Simulation summary

BaMgTe2 (barium magnesium telluride) [P2/m]
functional: HSEsol
enthalpy of formation: -1.43 eV atom⁻¹

CoCrF6 (cobalt chromium fluoride) [P-1]
functional: r²SCAN+U
enthalpy of formation: -2.59 eV atom⁻¹

double perovskite Cs2NaBiF6
functional: r²SCAN+rVV10
ρ: 5.43 g cm⁻³
energy above the lowest-energy combination of other phases: -37 meV/atom
cohesion energy: 3.97 eV atom⁻¹

hexagonal La(OH)3 [P63/m]
functional: DFT-r2SCAN
ρ: 4.42 g cm⁻³
energy above the lowest-energy combination of other phases: -50 meV/atom
cohesion energy: 4.87 eV atom⁻¹
measured: density = 4.445 g/cm³ (hexagonal)